monoclinic ZrO<sub>2</sub>, Ni dopant on a Zr site (NiZr), charge +2, spin 1, about C1 symmetry, nucleus: O with 1 Ni at 1.86 Å and 2 Zr at 2.11 to 2.17 Å, 2.59 Å from the atom with the most spin
functional: HSE
remark: a lower, rearranged state exists
principal ¹⁷O hyperfine value (smallest in size): -0.20 MHz
principal ¹⁷O hyperfine value (middle in size): 0.62 MHz
principal ¹⁷O hyperfine value (largest in size): -9.36 MHz
core-polarization part of the isotropic ¹⁷O hyperfine coupling: 2.14 MHz

(001) face of silicon (2×1 structure, rest of the surface covered with H), band of the Si-O stretch of OH bonded to Si (mixed with the bend of OH bonded to Si; motion of the slab's own bonds; the higher in wavenumber of 2 such; one mode per cell) at the reacting site after the step H2O(g) → OH* + H* (at the two atoms of one dimer (bare Si and bare Ge)), slab model with a cell area of 2.4 nm²
functional: GGA-PBEsol
remark: the product may have lower forms
mean length of the stretching bonds: 1.669 Å

AlSb (space group F-43m), in shear on (111) along [11-2], other stresses relaxed
functional: r²SCAN
stiffness of the softest long-wavelength acoustic wave (at 28% shear strain): 4.2 GPa

WC (space group P-6m2), Os dopant on a C site (OsC)
functional: PBEsol on r2SCAN geometries
remark: not checked against measurements
solution energy (against bulk Os and diamond): 8.75 eV

silver interstitial in amorphous Si<sub>2</sub>N<sub>2</sub>O, averaged over cells with only the lowest-energy site of each counted
functional: r²SCAN
remark: not checked against measurements; a learned potential made the glass; the guest binds to a flaw of the glass in some cells; a charge between them is left out, as it didn't stay on the guest
transition level above valence band (+1/-1): 2.09 eV

otherwise hydrogen-terminated 4H-SiC(0001) surface with steps one bilayer high, reaction SiH3* + H* → SiH2* + H2(g) (elimination from an adsorbed fragment; the group's H leaves with the other site's H) at an atom of a step's edge and a top atom bonded to it (C-SiH3 and Si-H), 2.62 nm² simulation cell
functional: rev-vdW-DF2//r2SCAN+rVV10
remark: not checked against measurements
reaction energy (to the separated products): 1.74 eV
reaction energy (to the adsorbed products, before desorption): 1.70 eV
desorption energy of the gaseous product: 0.04 eV

Ge, C–S defect pair (CGe–SGe), spin-polarized, total moment 1 μB at charge state +1 and 0 μB at charge state 0
functional: DD-r2SCAN + one-dimensional multiphonon theory with HSE06 coupling
remark: other routes probably dominate; such values missed their lab check badly, and real capture can be far faster
direct multiphonon capture cross-section at 300 K (electron capture at charge +1): 4.7e-18 cm²

cleavage of the Ta–O bond by H<sub>3</sub>PO<sub>4</sub> in water for the TaO(OH)<sub>2</sub>-OTaO(OH)<sub>2</sub> cluster model of Ta<sub>2</sub>O<sub>5</sub>, extra explicit waters: 2, etchant: 1 M, path: new group binds to the metal first
functional: ωB97M-V/SMD//B3LYP-D4
remark: this method missed its lab check; includes the metal's uptake of water; the metal may hold too few waters; forms with a further bridge, which can be much lower, were left out
Gibbs energy of the reactant complex relative to the separated reactants (25 °C): -57.9 kJ/mol
Gibbs energy of the first transition state relative to the separated reactants (Ta-O forms, 25 °C): -53.4 kJ/mol
Gibbs energy of the first intermediate relative to the separated reactants (with the bond whole and a new group other than water on the metal, 25 °C): -98.5 kJ/mol
Gibbs energy of the second transition state relative to the separated reactants (Ta-O forms, 25 °C): -95.9 kJ/mol
Gibbs energy of the second intermediate relative to the separated reactants (with the bond whole and a new group other than water on the metal, 25 °C): -124.4 kJ/mol
Gibbs energy of the third transition state relative to the separated reactants (Ta-O breaks, 25 °C): -55.1 kJ/mol